Simulation summary

At the DFT-PBEsol level, tetragonal VCo6Ge (vanadium cobalt germanide) (space group P4/mmm) (under biaxial strain of -0.5% in the (001) plane) shows a volume of 10.7 Å³/atom.
At the DFT-PBEsol level, orthorhombic Sn5STe4 (space group Imm2) (at 2 GPa) shows a volume of 28.8 Å³/atom.